Simulation summary

- substitutional Pt at a top-layer Si site of the Si-terminated ZrSi2(021) surface, axes c < a < b: rev-vdW-DF2 (remark: this method missed its lab check on pure metals) substitution energy (Pt taken from solid Pt, Si returned to solid Si) 0.12 eV, segregation energy (from the like site 5.6 Å deep, negative if this site is favored) -0.28 eV
- Cu replacing one Si atom at a depth of 0.6 Å in Ni-terminated δ-Ni2Si(100), axes b < a < c: r2SCAN+rVV10 on rescaled rev-vdW-DF2 geometries (remark: the same calculation in rev-vdW-DF2 missed its lab check on pure metals; the clean slab may be magnetic) substitution energy (Cu taken from solid Cu, Si returned to solid Si) 2.23 eV
- Ti substituting for one Mo atom at a depth of 4.6 Å in Mo(100): BEEF-vdW on rescaled rev-vdW-DF2 geometries (remark: the same calculation in rev-vdW-DF2 missed its lab check on pure metals) substitution energy (Ti taken from solid Ti, Mo returned to solid Mo) -0.54 eV
- one nickel atom incorporated on the cobalt sublattice of CoSi at 3.0 Å below the Co/Si-terminated (100) face: rev-vdW-DF2 (remark: this method missed its lab check on pure metals; the clean slab may be magnetic) substitution energy (Ni taken from ferromagnetic solid Ni, Co returned to ferromagnetic solid Co) 0.04 eV
- C in place of one Ru atom 0.3 Å below the Ru(10-11) surface, C relaxes off the site: BEEF-vdW on rescaled rev-vdW-DF2 geometries (remark: the same calculation in rev-vdW-DF2 missed its lab check on pure metals) substitution energy (C taken from gaseous CH4 minus 2 H2, Ru returned to solid Ru) 2.36 eV, segregation energy (from the like site 4.4 Å deep, negative if this site is favored) -2.17 eV
- F in place of one Al atom 4.4 Å below the Al/Ir-terminated IrAl(110) surface: rev-vdW-DF2 (remark: this method missed its lab check on pure metals) substitution energy (F taken from gaseous HF minus ½ H2, Al returned to solid Al) 5.72 eV
- one carbon atom incorporated on the aluminum sublattice of RuAl at 2.1 Å below the Al/Ru-terminated (110) face, C relaxes off the site: rev-vdW-DF2 (remark: this method missed its lab check on pure metals; metastable, as a structure with a displaced host atom lies lower) substitution energy (C taken from gaseous CH4 minus 2 H2, Al returned to solid Al) 4.45 eV, segregation energy (from the like site 4.2 Å deep, negative if this site is favored) -0.29 eV
- Zn substituting for one Cu atom at a depth of 3.7 Å in Cu(110): r2SCAN+rVV10 on rescaled rev-vdW-DF2 geometries (remark: the same calculation in rev-vdW-DF2 missed its lab check on pure metals) substitution energy (Zn taken from solid Zn, Cu returned to solid Cu) -0.24 eV
- Rh in place of one Ir atom 4.4 Å below the Ir(111) surface: rev-vdW-DF2 (remark: this method missed its lab check on pure metals) substitution energy (Rh taken from solid Rh, Ir returned to solid Ir) -0.09 eV
- substitutional Ni (Si site, 2.6 Å deep) in Si-terminated RhSi(011) (MnP prototype), axes b < a < c: RPBE on rescaled rev-vdW-DF2 geometries (remark: the same calculation in rev-vdW-DF2 missed its lab check on pure metals) substitution energy (Ni taken from ferromagnetic solid Ni, Si returned to solid Si) 2.57 eV, segregation energy (from the like site 4.2 Å deep, negative if this site is favored) -0.02 eV
- B in place of one Ti atom 0.2 Å below the TiN(100) surface, B relaxes off the site: rev-vdW-DF2 (remark: this method missed its lab check on pure metals; run without spin, though it may be magnetic) substitution energy (B taken from gaseous BH3 minus 3/2 H2, Ti returned to solid Ti) 2.79 eV
- S in place of one Ni atom in the top plane of the ferromagnetic Ni(100) surface, S relaxes off the site: BEEF-vdW on rescaled rev-vdW-DF2 geometries (remark: the same calculation in rev-vdW-DF2 missed its lab check on pure metals) substitution energy (S taken from gaseous H2S minus H2, Ni returned to ferromagnetic solid Ni) -1.63 eV, segregation energy (from the like site 5.2 Å deep, negative if this site is favored) -2.18 eV
- N in place of one Si atom 0.5 Å below the Si-terminated tetragonal WSi2(112) surface, N relaxes off the site: r2SCAN+rVV10 on rescaled rev-vdW-DF2 geometries (remark: the same calculation in rev-vdW-DF2 missed its lab check on pure metals) substitution energy (N taken from gaseous NH3 minus 3/2 H2, Si returned to solid Si) 2.08 eV, segregation energy (from the like site 4.4 Å deep, negative if this site is favored) -2.23 eV
- substitutional Pt at the Al site 2.7 Å below the Al-terminated γ-TiAl(110) surface, indices of the four-atom cell: rev-vdW-DF2 (remark: this method missed its lab check on pure metals) substitution energy (Pt taken from solid Pt, Al returned to solid Al) -1.27 eV, segregation energy (from the like site 5.5 Å deep, negative if this site is favored) -0.08 eV
- F substituting for one W atom at a depth of 1.5 Å in W(100), F relaxes off the site: rev-vdW-DF2 (remark: this method missed its lab check on pure metals; metastable, as a structure with a displaced host atom lies over 1 eV lower) substitution energy (F taken from gaseous HF minus ½ H2, W returned to solid W) 4.22 eV, segregation energy (from the like site 4.6 Å deep, negative if this site is favored) -0.73 eV
- Si-terminated TaSi2(10-12) with one Ta atom 0.8 Å below the surface replaced by N, N relaxes off the site: RPBE on rescaled rev-vdW-DF2 geometries (remark: the same calculation in rev-vdW-DF2 missed its lab check on pure metals; a host atom moved far off its site; metastable, as a structure with a displaced host atom lies lower) substitution energy (N taken from gaseous NH3 minus 3/2 H2, Ta returned to solid Ta) 3.35 eV, segregation energy (from the like site 4.2 Å deep, negative if this site is favored) -1.91 eV
- As in place of one Si atom 0.4 Å below the Sc-terminated ScSi(010) surface, axes c < a < b: r2SCAN+rVV10 on rescaled rev-vdW-DF2 geometries (remark: the same calculation in rev-vdW-DF2 missed its lab check on pure metals) substitution energy (As taken from gaseous AsH3 minus 3/2 H2, Si returned to solid Si) -1.18 eV, segregation energy (from the like site 5.4 Å deep, negative if this site is favored) -0.14 eV
- Ti in place of one Ta atom 2.2 Å below the Ta(110) surface: rev-vdW-DF2 (remark: this method missed its lab check on pure metals) substitution energy (Ti taken from solid Ti, Ta returned to solid Ta) 0.10 eV, segregation energy (from the like site 4.6 Å deep, negative if this site is favored) -0.05 eV
- Cl_Si defect 2.5 Å beneath the Ni/Si-terminated (111) surface of NiSi, axes b < a < c: RPBE on rescaled rev-vdW-DF2 geometries (remark: the same calculation in rev-vdW-DF2 missed its lab check on pure metals) substitution energy (Cl taken from gaseous HCl minus ½ H2, Si returned to solid Si) 3.58 eV, segregation energy (from the like site 4.9 Å deep, negative if this site is favored) 0.07 eV
- one ruthenium atom incorporated on the aluminum sublattice of CoAl at 2.1 Å below the Al/Co-terminated (110) face: rev-vdW-DF2 (remark: this method missed its lab check on pure metals; magnetic, but relaxed without spin) substitution energy (Ru taken from solid Ru, Al returned to solid Al) 2.20 eV
- Al in place of one Si atom 3.1 Å below the Si-terminated PtSi(011) surface, axes b < a < c: rev-vdW-DF2 (remark: this method missed its lab check on pure metals) substitution energy (Al taken from solid Al, Si returned to solid Si) -0.90 eV, segregation energy (from the like site 5.1 Å deep, negative if this site is favored) -0.05 eV
- single B-for-Ti substitution 4.7 Å under the terminating Si plane of C54 TiSi2(111), axes a < b < c, B relaxes off the site: RPBE on rescaled rev-vdW-DF2 geometries (remark: the same calculation in rev-vdW-DF2 missed its lab check on pure metals; the clean surface is partly reconstructed; metastable, as the impurity lies lower away from the site) substitution energy (B taken from gaseous BH3 minus 3/2 H2, Ti returned to solid Ti) 3.85 eV
- F in place of one Ni atom 3.8 Å below the Si-terminated NiSi2(111) surface, F relaxes off the site: RPBE on rescaled rev-vdW-DF2 geometries (remark: the same calculation in rev-vdW-DF2 missed its lab check on pure metals) substitution energy (F taken from gaseous HF minus ½ H2, Ni returned to ferromagnetic solid Ni) 3.51 eV
- Ga substituting for one Nb atom at a depth of 4.6 Å in Nb(110): rev-vdW-DF2 (remark: this method missed its lab check on pure metals) substitution energy (Ga taken from gaseous GaH3 minus 3/2 H2, Nb returned to solid Nb) -2.21 eV